Q: What does PET-OMat-S (machine-learned potential) give for TaNbN2 in P-6m2?
A: The enthalpy of formation is -1.17 eV atom⁻¹.

Task: estimate the PET-MAD-S 1.6 (machine-learned potential) result for ZrVSi2 in Immm.
Answer: wavenumber of the lowest-lying optical phonon at the Brillouin zone centre (negative if imaginary) 13.55 cm⁻¹